DFT results

initially bare TiN(100), then modified (N replaced by 3 Cl: 2.8 per nm²), recoil ejection of TiCl4 from the surface, kick along the outward normal to the group TiCl4 as a whole with ligands that it shared with its neighbours, which has 1 Ti-N and 4 Cl-Ti bonds to the surface and whose Ti lies 0.48 Å below the highest atom, 0.71 nm² cell at 0 K, one trajectory after a recoil of 8.415 eV
functional: r2SCAN molecular dynamics
magnetization integrated over the atomic spheres of the TiCl4 at 19.22 fs: 0.00 μ_B
magnetization integrated over the atomic spheres of the TiCl4 at 41.68 fs: 0.27 μ_B
magnetization integrated over the atomic spheres of the TiCl4 at 66.94 fs: 0.15 μ_B
magnetization integrated over the atomic spheres of the TiCl4 at 100.62 fs: 0.34 μ_B
magnetization integrated over the atomic spheres of the TiCl4 at 139.92 fs: 0.48 μ_B